According to r²SCAN, hydrogen interstitial (H_i) in amorphous In-Sb oxide with In:Sb = 5:1 (charge -1, with H bonded to In at 1.76 Å, In at 2.02 Å, and 2.29 Å from the nearest O) (remark: a learned potential made the glass; this method's wavenumbers just missed their lab check) has a harmonic ν_max of H of 1672 cm-1 and a net charge on H by Bader partitioning of -0.39 e.
According to r²SCAN, a-SnO2 with interstitial H (charge -1, with H bonded to Sn at 1.72 Å, and 1.77 Å from the nearest O) (remark: a learned potential made the glass; this method's wavenumbers just missed their lab check) has a harmonic ν_max of H of 1668 cm-1 and a net charge on H by Bader partitioning of -0.17 e.